Calculated properties

1. amorphous InGaZnO4 of low density (5.24 g/cm³), O atom (bonded to 1 In, 1 Ga and 1 Zn; 3.63 Å from the defect) at an O vacancy holding one H (charge +1; as H on metal; the missing O was bonded to 2 Ga and 1 Zn; nearest metals Ga at 1.9 Å, Zn at 2.7 Å, Ga at 3.1 Å, Zn at 3.2 Å and Ga at 3.3 Å): HSE06 on r²SCAN geometries (remark: such values missed their lab check; a learned potential made the glass) quadrupole coupling C_Q of ¹⁷O 6.38 MHz